DFT results

We ran TASK on GaAl2P2As in P3m1, #156 and found that its calculated smallest direct gap is 2.694 eV.

We ran r²SCAN50 on LaCN2Cl in P2_1/m, #11 and found that its calculated smallest direct gap is 7.947 eV.